Computed values

Task: estimate the DFT (r2SCAN) result for Rh replacing Zr in monoclinic ZrO2 [#14] (M_tot = 3 μ_B at q = +2, M_tot = 2 μ_B at q = +1) (remark: the same atoms are lower as another defect).
Answer: mass-weighted displacement ΔQ between the charge states (+2/+1) 1.53 amu^½ Å and largest displacement of an atom between the charge states (+2/+1) 0.15 Å

Task: estimate the B3LYP-D4/C-PCM result for the second transition state in the aqueous oxidation of the Si-H bond of Si(OSiH3)(SiH3)2-H (a cluster model of silicon's native oxide) by HO2⁻ (3 further explicit waters, etchant at 1 mol/L, multistep oxidation; at this point: H-O forms, Si-H breaks and O-O breaks).
Answer: Si-H distance (bond to the leaving group) 1.639 Å and magnitude of the imaginary frequency 646 cm-1

Q: What does scalar-relativistic r²SCAN give for an isolated neutral Br–Ba atom pair (lowest electronic state found, unrestricted calculation)?
A: The expectation value of S² (0.7 Å apart) is 1.31, the expectation value of S² (0.8 Å apart) is 0.75, the expectation value of S² (0.9 Å apart) is 0.75, the expectation value of S² (1 Å apart) is 0.75, the expectation value of S² (1.1 Å apart) is 1.25 and the expectation value of S² (1.2 Å apart) is 3.76.

Task: estimate the DFT (r2SCAN) result for germanium (space group Fd-3m) substitutionally doped with aluminum to 2.0×10²⁰ atoms/cm³ (0.463 atomic percent) (neutral dopants on a regular lattice, r2SCAN cell of the dopant-free crystal, SOC off, L valley used for the CBM) (remark: not checked against measurements).
Answer: number of free holes per dopant 1